First-principles data

Formula; Symmetry; System; Functional; Remark; Result
GeSe; -; 2D form, uniaxial strain εxx = +1.5%, x ∥ shortest lattice vector; PET-OMat-S (machine-learned potential); -; "energy relative to the unstrained cell 0.741 meV/atom; uniaxial stress, positive in tension 0.339 N/m"
K₂TaNbO₆; P4mm, #99; +1.6% (001) biaxial strain; PET-MAD-S 1.6+D3(BJ) (machine-learned potential); -; "energy relative to the unstrained cell 7.033 meV/atom; mean in-plane stress, positive in tension 5.394 GPa"
ordered FeGe₀.₂₅Si₀.₇₅; R3, #146; +2% (0001) biaxial strain; DFT-PBE; -; "energy relative to the unstrained cell 11.49 meV/atom; mean in-plane stress, positive in tension 7.873 GPa"
HfTiSi₂O₈; Pm, #6; -2% (001) biaxial strain; PET-MAD-S 1.6 (machine-learned potential); -; "energy relative to the unstrained cell 9.890 meV/atom; mean in-plane stress, positive in tension -8.335 GPa"
GeSi₂O₆; C222, #21; +2.25% (001) biaxial strain; MACE-MPA-0+D3(BJ) (machine-learned potential); -; "energy relative to the unstrained cell 5.481 meV/atom; mean in-plane stress, positive in tension 2.667 GPa"
RbAu₃S₂; C2/m, #12; under uniaxial strain of -2.25% in the [010] direction, other dimensions fixed; DFT-PBE; -; "energy relative to the unstrained cell 7.323 meV/atom; uniaxial stress, positive in tension -3.477 GPa"
hR3-CaSi₂; -; -2.4% (0001) biaxial strain; PET-OMat-S (machine-learned potential); -; "energy relative to the unstrained cell 13.23 meV/atom; mean in-plane stress, positive in tension -4.103 GPa"
Al2S3; Cc; -4.5% biaxial strain in the (001) plane, other dimensions held; MACE-MPA-0+D3(BJ) (machine-learned potential); -; "energy relative to the unstrained cell 37.38 meV/atom; mean in-plane stress, positive in tension -7.102 GPa"
L10 CuNi; -; ε_[100] = +1%, uniaxial; MEAM (force field); -; "energy relative to the unstrained cell 0.662 meV/atom; uniaxial stress, positive in tension 1.831 GPa"
δ-MoN; P63mc; -2% uniaxial strain along [0001]; DFT-PBEsol; doubtful; energy relative to the unstrained cell 8.155 meV/atom
wurtzite GaAs; -; under uniaxial strain of +1.5% in the [0001] direction, other dimensions fixed; PW91; -; "energy relative to the unstrained cell 2.028 meV/atom; uniaxial stress, positive in tension 1.921 GPa"
Sr₃Hf₂ZrO₉; P4/mmm, #123; +3% biaxial (001) strain at constant perpendicular cell length; DFT-PBEsol; -; "energy relative to the unstrained cell 30.12 meV/atom; mean in-plane stress, positive in tension 11.02 GPa"